Calculated properties

Compound; Symmetry; Case; Functional; Remark; Result; experimental value
MnSnVO6; P2_1/c, No. 14; -; r2SCAN+U+rVV10; the magnetic order is undecided; "maximum magnetic moment on an individual atom 3.32 Bohr magnetons; Js 0.44 T; FM stabilisation energy against the most favourable competing order 0.0 meV per magnetic atom"; -
GeSi2Te5; P-1; -; r2SCAN+rVV10; -; "crystallographic density Dx 4.71 g/cm3; energy above the lowest-energy combination of other phases 65 meV atom⁻¹; energy of cohesion 3.29 eV/atom"; -
LaScRhAl4Si2; I4mm, No. 107; -; a learned potential, on a structure that the potential relaxed and DFT didn't; -; "mean atomic volume of the structure optimised with a machine-learned potential and not with DFT 18.68 Å³ per atom; E_f (MLIP energy and geometry, not DFT-relaxed) -0.677 eV/atom; ΔE_MLIP vs. competing phases (MLIP-relaxed, not DFT-relaxed) 79 meV atom⁻¹"; -
VO2(M1); P2_1/c, No. 14; bands: r2scan, kelvin: 600; r2SCAN+DMFT on the frontier bands at 600 K, paramagnetic; -; calculated electronic gap of the paramagnetic phase from dynamical mean-field theory applied to the frontier bands 0.0 eV; VO2 (monoclinic M1, P21/c): band gap 0.7 eV (approximate, insulating phase below 68 C)
Mg3Sb2; P4_2/nmc, No. 137; -; r2SCANh; -; "calculated smallest direct gap 1.90 eV; bandgap calculated with spin–orbit coupling (SOC) 1.70 eV; crystallographic density Dx 3.59 g/cm3; energy above the lowest-energy combination of other phases -127 meV atom⁻¹"; "Mg3Sb2 (P-3m1): density 4.088 g/cm³ (298 K); Mg3Sb2 (α, P-3m1): band gap 0.82 eV (298 K)"
CuScO; P3, No. 143; -; DFT-r2SCAN; -; "crystallographic density Dx 5.24 g/cm3; energy above the lowest-energy combination of other phases 109 meV atom⁻¹; energy of cohesion 5.72 eV/atom; D(EF) 0.29 per eV per atom"; -
Fe3Au; Pm-3n; double counting: fixed, bands: r2scan, kelvin: 600; r2SCAN+DMFT at 600 K with a fixed double counting, paramagnetic; -; "DMFT spectral gap in the paramagnetic state 0.0 eV; DMFT long-time local moment along one axis in the paramagnetic state, maximum over sites 2.28 Bohr magnetons; maximum root-mean-square z component of the instantaneous local moment in DMFT 2.61 Bohr magnetons"; -
Mn4Fe5; I4/mmm, No. 139; -; DFT-r2SCAN; -; compression modulus 98 GPa; -